Calculated properties

We ran r²SCAN on a complex of substitutional tin on the hafnium site and substitutional sulfur on the oxygen site (SnHf–SO) in monoclinic hafnia (P2_1/c, No. 14) (charge +2, on the O site with 3 Hf at 2.04 to 2.14 Å) and found that its Bader partial charge q on one oxygen atom lying 2.1 Å from the defect center is -1.34 e, its Bader partial charge q on one oxygen atom lying 2.2 Å from the defect center is -1.29 e, its Bader partial charge q on one oxygen atom lying 2.3 Å from the defect center is -1.33 e, its q_Bader(Hf) averaged over 2 atoms 2.5 Å from the defect center is 2.56 e, its Bader partial charge q on one oxygen atom lying 2.7 Å from the defect center is -1.29 e and its Bader partial charge q on one oxygen atom lying 2.8 Å from the defect center is -1.27 e.